Simulation summary

Y6Tl2N in Fm-3m was studied in Eliashberg theory (on r2SCAN's linear response, with PBEsol's spin-orbit correction), where its r2SCAN electronic specific heat coefficient γ, including any spin-orbit correction equals 18.75 mJ/(mol K²), its anisotropic Eliashberg Tc with the r2SCAN functional (incl. SOC correction, if any) equals 0.4 K, its λ equals 0.41, its T_c (iso. Eliashberg, r2SCAN, incl. any SOC correction) equals 0.3 K, its intrinsic London penetration depth from r²SCAN, with any correction for spin-orbit coupling equals 98 nm and its clean-limit coherence length (r2SCAN, with any SOC correction) equals 834 nm.
Cu₂ZrGa in #225 (spin-orbit: if heavy) was studied in r2SCAN with the coupling to phonons, where its r2SCAN electronic specific heat coefficient γ, including any spin-orbit correction equals 4.07 mJ/(mol K²).
Ti₃NbC₄ in #65 was studied in r2SCAN with the coupling to phonons, where its r2SCAN electronic specific heat coefficient γ, including any spin-orbit correction equals 6.13 mJ/(mol K²).
Within r2SCAN with the coupling to phonons, Sc₂Zn in #139 is found to have a r2SCAN electronic specific heat coefficient γ, including any spin-orbit correction of 10.02 mJ/(mol K²).
Within r2SCAN with the coupling to phonons, Ca₃Ag₃SiP₂ in #189 is found to have a r2SCAN electronic specific heat coefficient γ, including any spin-orbit correction of 5.85 mJ/(mol K²).
Within Eliashberg theory (on r2SCAN's linear response, with PBEsol's spin-orbit correction), Mg₅Tl₂ in #72 is found to have a r2SCAN electronic specific heat coefficient γ, including any spin-orbit correction of 7.90 mJ/(mol K²), an anisotropic Eliashberg Tc with the r2SCAN functional (incl. SOC correction, if any) of 0.4 K, a λ of 0.46, an isotropic Migdal–Eliashberg critical temperature of 0.4 K, an intrinsic London penetration depth from r²SCAN, with any correction for spin-orbit coupling of 50 nm and a clean-limit coherence length (r2SCAN, with any SOC correction) of 1876 nm.
Within r2SCAN with the coupling to phonons, Sc₈As₄Se₃ in #12 is found to have a r2SCAN electronic specific heat coefficient γ, including any spin-orbit correction of 22.39 mJ/(mol K²).
Ni4Sb3Te5 in R3 was studied in Eliashberg theory (on r2SCAN's linear response, with PBEsol's spin-orbit correction), where its r2SCAN electronic specific heat coefficient γ, including any spin-orbit correction equals 19.51 mJ/(mol K²), its anisotropic Eliashberg Tc with the r2SCAN functional (incl. SOC correction, if any) equals 0.4 K, its λ equals 0.38, its isotropic Migdal–Eliashberg critical temperature equals 0.2 K, its intrinsic London penetration depth from r²SCAN, with any correction for spin-orbit coupling equals 69 nm and its clean-limit coherence length (r2SCAN, with any SOC correction) equals 2533 nm.